Calculated properties

r²SCAN gives Fe6Ni5Ir [Cmmm] an iridium site moment of 0.55 μ_B.

r2SCAN+rVV10 predicts that La4Bi2SbAs [P2/m] has an average Bader charge of La of 1.59 e, an average Bader charge of Bi of -1.52 e, an average Bader charge of Sb of -1.61 e and an average Bader charge of As of -1.72 e.